Simulation summary

DFT-r2SCAN run on Nb3W3Mo2 (space group Immm, no. 71) finished: states at Fermi level with spin-orbit coupling = 0.45 per eV per atom
DFT-r2SCAN run on Ti4WCo5 (space group P4/mmm, no. 123) finished: states at Fermi level with spin-orbit coupling = 0.54 per eV per atom, cohesive energy with spin-orbit coupling = 5.22 eV/atom
r2SCAN+rVV10 run on HgBi2 (space group P-3m1, no. 164) finished: states at Fermi level with spin-orbit coupling = 0.44 per eV per atom
DFT-r2SCAN run on WPd7Pt4 (space group P-1) finished: states at Fermi level with spin-orbit coupling = 0.84 per eV per atom
DFT-r2SCAN run on RhPdSn (space group Pnma, no. 62) finished: states at Fermi level with spin-orbit coupling = 0.58 per eV per atom
DFT-r2SCAN run on Cs2TlPdF6 (space group Fm-3m, no. 225) finished: states at Fermi level with spin-orbit coupling = 0.16 per eV per atom
DFT-r2SCAN run on TaVSn (space group I4mm) finished: states at Fermi level with spin-orbit coupling = 0.38 per eV per atom
DFT-r2SCAN run on TaPt (space group Pmma, no. 51) finished: states at Fermi level with spin-orbit coupling = 0.47 per eV per atom, cohesive energy with spin-orbit coupling = 7.00 eV/atom
r2SCAN+rVV10 run on Y4SbAs2P (space group P2/m, no. 10) finished: states at Fermi level with spin-orbit coupling = 0.09 per eV per atom
DFT-r2SCAN run on W2Mo (space group P-3m1) finished: states at Fermi level with spin-orbit coupling = 0.42 per eV per atom
DFT-r2SCAN run on Th6RuSn2 (space group P-62m, no. 189) finished: states at Fermi level with spin-orbit coupling = 0.84 per eV per atom
DFT-r2SCAN run on La2YRh4Sn3 (space group P-4m2, no. 115) finished: states at Fermi level with spin-orbit coupling = 0.60 per eV per atom
DFT-r2SCAN run on RuIrZn (space group I4mm) finished: states at Fermi level with spin-orbit coupling = 0.68 per eV per atom, cohesive energy with spin-orbit coupling = 4.74 eV/atom
DFT-r2SCAN run on HfTiNi2Cu2Al2 (space group P-4m2, no. 115) finished: states at Fermi level with spin-orbit coupling = 0.45 per eV per atom, cohesive energy with spin-orbit coupling = 4.85 eV/atom
DFT-r2SCAN run on Y5Co2Pt (space group I4/mcm, no. 140) finished: states at Fermi level with spin-orbit coupling = 0.81 per eV per atom, cohesive energy with spin-orbit coupling = 4.75 eV/atom
r2SCAN+rVV10 run on La2BiSbTe2 (space group P-4m2) finished: states at Fermi level with spin-orbit coupling = 0.11 per eV per atom
DFT-r2SCAN run on Sc4CoRu2Sn (space group R-3m, no. 166) finished: states at Fermi level with spin-orbit coupling = 0.30 per eV per atom
DFT-r2SCAN run on Pd7ZnSb2As2 (space group I4/mmm, no. 139) finished: states at Fermi level with spin-orbit coupling = 0.37 per eV per atom
DFT-r2SCAN run on Sr2Pd3GaSn4 (space group P-4m2, no. 115) finished: states at Fermi level with spin-orbit coupling = 0.39 per eV per atom
DFT-r2SCAN run on Tm2Au (space group Pnma, no. 62) finished: states at Fermi level with spin-orbit coupling = 0.70 per eV per atom
DFT-r2SCAN run on BaPtGa (space group P213, no. 198) finished: states at Fermi level with spin-orbit coupling = 0.62 per eV per atom
DFT-r2SCAN run on Ca2Ag2Sn (space group P4/mbm) finished: states at Fermi level with spin-orbit coupling = 0.38 per eV per atom
DFT-r2SCAN run on Ni3Bi2Se2 (space group R-3m) finished: states at Fermi level with spin-orbit coupling = 0.54 per eV per atom
DFT-r2SCAN run on SrIn6Sn5 (space group Immm, no. 71) finished: states at Fermi level with spin-orbit coupling = 0.50 per eV per atom